Task: estimate the EV93 result for the Pb_Au defect in alpha-TiAu (1 in every 16 substituted) (remark: doubtful: the average over energy may be far from the value at the Fermi level itself, and can even change the other way).
Answer: density of states within about 0.4 eV of the Fermi level 0.582 states/eV per atom

Task: estimate the r2SCAN result for the As_Ge defect in Ni₅Al₂Ge (C2/m, monoclinic) (1 in every 4 substituted).
Answer: density of states within about 0.4 eV of the Fermi level 0.543 states/eV per atom

Q: What does PBEsol give for Lu₂V₃O₈ (C2/m, monoclinic)?
A: The density of states within about 0.4 eV of the Fermi level is 0.529 states/eV per atom, the spin polarisation near the Fermi level is 88.00 % and the largest spin moment on one atom is 1.594 μB.

Q: What does LDA give for the Pd_Cu defect (site 2 of 3) in η2-AlCu (1 in every 15 substituted)?
A: The density of states within about 0.4 eV of the Fermi level is 0.203 states/eV per atom.

Task: estimate the LDA result for CaMg₃Zn₈ (Cm, monoclinic).
Answer: density of states within about 0.4 eV of the Fermi level 0.305 states/eV per atom

Q: What does r2SCAN give for the Al_Ga⁰ defect (4-fold site) in ordered CaIn₀.₅Ga₁.₅Al₂ (P-4m2, tetragonal) (40-site supercell)?
A: The density of states within about 0.4 eV of the Fermi level is 0.255 states/eV per atom.

Task: estimate the PBEsol result for the Sn_Al defect in YSc₂Al (P4mm, tetragonal) (1 in every 8 substituted).
Answer: density of states within about 0.4 eV of the Fermi level 1.174 states/eV per atom

Task: estimate the HSE06 result for Ta substituting for In in PtIn2 (Fm-3m) (12.5% Ta) (remark: doubtful: the k-mesh, or the interpolation on it, may be too coarse).
Answer: density of states within about 0.4 eV of the Fermi level 0.330 states/eV per atom